Simulation summary

| Formula | Theory | Remark | EGB [J m-2] | GB excess volume per unit area [Å] |
|---|---|---|---|---|
| Σ67 (337)[1-10] symmetric tilt grain boundary in rock-salt MgO | DFT-r2SCAN | not checked against measurements | 2.585 | 0.96 |